DFT results

* ordered Ta$_{0.5}$Nb$_{0.5}$VSi$_2$ in Pmmm: GGA-PBE volume 14.5 Å³ per atom
* SnSe$_2$, 2D slab: GGA-PBE ionization energy 6.05 eV
* AlCuTa$_2$ in Pmmm: GGA-PBE lowest optical phonon at the zone centre (negative if imaginary) 73.68 cm⁻¹
* ordered Sn$_{0.5}$GeSi$_{1.5}$N$_4$ in C2: LDA (remark: doubtful: it includes the strain energy of another functional's geometry) formation energy -0.73 eV per atom
* ilmenite SnCdO$_3$ in R-3: PBE0@PBE calculated smallest direct gap 3.236 eV; vs experiment: band gap 3.07 eV (ilmenite)
* GeSiCSn in Pm: rev-vdW-DF2 calculated band gap 0.00 eV
* ThAg$_2$N$_2$ in P-3, external pressure of 6 GPa: HSE06+D4 calculated band gap 1.41 eV
* CoWSi2 in P4/mmm: GGA-PBE lowest optical phonon at the zone centre (negative if imaginary) 48.16 cm⁻¹
* HfSiC$_2$ in P3m1: rSCAN (remark: doubtful: it includes the strain energy of another functional's geometry) formation energy -0.19 eV per atom
* Fe$_2$CoO$_4$ in Fd-3m, under biaxial strain of -3% in the (001) plane, other dimensions fixed: GGA-PBEsol density of states within about 0.4 eV of the Fermi level 0.778 states/eV per atom, spin polarisation near the Fermi level -86.04 %, largest spin moment on one atom 2.087 μB, energy relative to the unstrained cell 29.87 meV/atom, mean in-plane stress, positive in tension -17.37 GPa
* CdCl$_2$ in R-3m, +2% strain along the [11-20] axis, no transverse cell relaxation: PBE+D3(BJ) energy relative to the unstrained cell 1.092 meV/atom, uniaxial stress, positive in tension 1.025 GPa
* Ti2TaMoSe8 in Pmm2, -2.4% biaxial strain in the (010) plane: GGA-PBEsol calculated band gap 0.00 eV
* CoAl2 in P-3m1, at 4 GPa: WC density of states within about 0.2 eV of the Fermi level 0.610 states/eV per atom, mean Fermi velocity 4.549 10⁵ m/s, spin polarisation near the Fermi level -0.01 %, largest spin moment on one atom 0.384 μB
* CdI2-type PtSe$_2$, external pressure of 3 GPa: PBE+D3(BJ) density of states within about 0.2 eV of the Fermi level 0.239 states/eV per atom
* ordered In$_{0.75}$Al$_{0.25}$Sb in Pmmm: PET-MAD-S 1.6 (machine-learned potential) (remark: doubtful: it relaxed to a cell whose proportions differ from the given one's by over 8%) formation energy 0.12 eV per atom
* Ti$_2$CaPbO$_6$ in R3m: HSE calculated smallest direct gap 3.903 eV